r²SCAN+rVV10 gives a wurtzite ZnO (10-10) slab model (space group P63mc, 6 cation layers, no substrate) (2 × 1 lateral supercell, no passivation, Ga_Zn ×1 and N_O ×1 per 34 Å² cell, dopants in the second cation plane) (remark: this method missed its lab check) a segregation energy per Ga atom from the film center, negative if favored of -0.099 eV per Ga.

r²SCAN on r²SCAN+rVV10 geometries predicts that a free-standing (001) film of 6 cation layers cut from polar orthorhombic (Pca21) ZrO2 (polar axis c, 1×2 cell, with 2 × (OH⁻ added on the positive face and H⁺ added on the negative face), doped with 2 Ga for Zr and 1 O vacancy per 53 Å² cell, dopants in the outermost cation layer at the polarization's negative face) (remark: the same calculation in r2SCAN+rVV10 missed its lab check; the doped film is only metastable with the dopants in the middle; includes a rearrangement of a face with the dopants in the middle) has a segregation energy per Ga atom from the film center, negative if favored of -0.691 eV per Ga.

one-shot HSE06 on r²SCAN+rVV10 orbitals and geometries gives a slab model of the tetragonal Hf0.5Zr0.5O2 (101) surface (P42/nmc, free-standing, 6 cation layers) (hkl referred to a 3.6×3.6×5.2 Å cell, Hf/Zr alternating planes, clean surfaces, 2 Ga substituting Hf and 1 O vacancy per 45 Å², dopants in the topmost cation layer) (remark: the same calculation in r2SCAN+rVV10 missed its lab check; the doped film is only metastable; the doped film is only metastable with the dopants in the middle) a segregation energy per Ga atom from the film center, negative if favored of -0.701 eV per Ga.